DFT results

compound & space group & method & result \\
\hline
Na-ordered P2-NaCo2O4 & Pmmn & r²SCAN+U & splitting between the top valence band and the next same-spin band 0.00 eV \\
hexagonal Hf1 Pt1 Zn1 & P-62m & r²SCAN & plasma energy ħω_p 3.97 eV; Fermi velocity vF (rms) 4.57 ×10⁵ m/s; bulk resistivity × electron mean free path 15.3 ×10⁻¹⁶ Ω m²; ωp,min 3.11 eV; maximum plasma energy ħω_p 5.28 eV; figure of merit ρλ along the optimal transport axis 9.67 ×10⁻¹⁶ Ω m² \\
triclinic B2 Cu1 O16 S4 & P-1 & r²SCAN & magnetic moment 0.04 μ_B/atom \\
WC-type zirconium monosulfide & - & r²SCAN & average net Bader charge per Zr atom 1.41 e; average net Bader charge per S atom -1.41 e \\
monoclinic Ir1 P1 Zr1 & P21/m & r²SCAN & resistivity–mean free path product along the worst axis 61.9 ×10⁻¹⁶ Ω m² \\
tetragonal N2 Ti1 V1 & P4/mmm & r²SCAN & max. atomic-sphere spin moment ms 1.44 Bohr magnetons \\
tetragonal Al3 Fe1 Mn2 & P4/mmm & r²SCAN & L* 79; colour parameter a* 0.00; CIE 1976 b* coordinate 6; CIELAB chroma C* 6 \\
orthorhombic Cd1 Cs1 Lu1 Te3 & Cmcm & r²SCAN+rVV10 & electron DOS mass mde 0.79 mₑ; NC (300 K) 1.7e+19 cm^-3; CB1–CB2 separation 0.26 eV; mh* 0.48 mₑ; mh* (DOS) 0.72 mₑ; hole effective density of states (Nv) at 300 K 1.5e+19 cm^-3 \\
orthorhombic Ca2 Ga4 Ni3 & Fmmm & r²SCAN & Ca 3d PDOS at EF (states/eV/Ca atom) 0.24; Ni 3d PDOS at EF (states/eV/Ni atom) 0.57; Ga 4s PDOS at EF (states/eV/Ga atom) 0.063; Ga 4p PDOS at EF (states/eV/Ga atom) 0.43 \\
trigonal As1 Bi1 Hf1 Zr1 & P-3m1 & r²SCAN & resistivity–mean free path product along the worst axis 58.5 ×10⁻¹⁶ Ω m² \\
tetragonal Ca1 Pd9 Y2 & P4/mmm & r²SCAN & L* 75; colour parameter a* -5; CIE 1976 b* coordinate -6; CIELAB chroma C* 8 \\
trigonal In2 Ni1 Pt3 Y2 & P3m1 & r²SCAN & L* 77; colour parameter a* 3; CIE 1976 b* coordinate 8; CIELAB chroma C* 9 \\
trigonal Ag1 B2 F8 Li1 & P-3m1 & r²SCAN & bulk modulus K 40 GPa \\
triclinic B2 Ni1 O6 V1 & P-1 & r²SCAN+U & energy above the convex hull 14 meV atom⁻¹; ρ 4.30 g cm⁻³ \\
tetragonal Ag1 Ba2 F2 O2 & I4/mmm & r²SCAN & number of electrons in occupied 4d states per Ag atom 9.4; occupied Ag 4d band centre relative to EF -4.05 eV; number of electrons in occupied 5p states per Ba atom 5.9; occupied Ba 5p band centre relative to EF -11.35 eV; number of electrons in occupied 2p states per O atom 5.2; occupied O 2p band centre relative to EF -2.19 eV \\
rhombohedral Co3 Zn1 Zr2 & R-3m & r²SCAN & electric field gradient Vzz at Zr -0.93 ×10²¹ V/m²; asymmetry parameter of the electric field gradient at Zr 0.00; magnitude of the Zr quadrupole coupling constant 3.94 MHz; highest NQR transition frequency for Zr 1.18 MHz; electric field gradient Vzz at Co 2.33 ×10²¹ V/m²; asymmetry parameter of the electric field gradient at Co 0.17 \\